Calculated properties

Mn2ScSb2 (P-3m1), +2.4% biaxial strain parallel to (0001), zero out-of-plane strain by PBEsol -> average nearest-neighbor distance 2.689 angstrom, shortest Sc nearest-neighbour distance 2.990 angstrom, maximum distance from Sc to its first-shell neighbors 2.990 angstrom